Crystal & Space group & Case & Theory & Result \\
\hline
B1 AlN & - & -2% biaxial strain parallel to (001) & PET-MAD-S 1.6+D3(BJ) (machine-learned potential) & energy relative to the unstrained cell 10.07 meV/atom; mean in-plane stress, positive in tension -10.48 GPa \\
tetragonal Au$_8$O$_3$S & P$\bar{4}$2m & -1.6% biaxial strain parallel to (001) & DFT-LDA & hole mass (harmonic mean over directions) 0.646 m_e \\
Hg2ZnTe3 & C2 & -1% biaxial strain in the (001) plane & GLLB-SC & electron effective mass 0.24 m_e \\
rhombohedral Li$_2$NbSbO$_6$ & R3 & 100% unlike-species pairs, R3 ordering & DFT-LDA & theoretical band gap 2.92 eV \\